| Crystal | Method | Remark | Maximum possible log10 k∞ at 200 °C, k∞ in s⁻¹ | Maximum possible log10 k∞ at 300 °C, k∞ in s⁻¹ | Maximum possible log10 k∞ at 400 °C, k∞ in s⁻¹ |
|---|---|---|---|---|---|
| the gas-phase reaction Mg(OtBu)2 → Mg(OtBu) + OtBu | a collision-limit estimate on PBE0-D3(BJ) | not checked against measurements | -22.2 | -15.0 | -10.0 |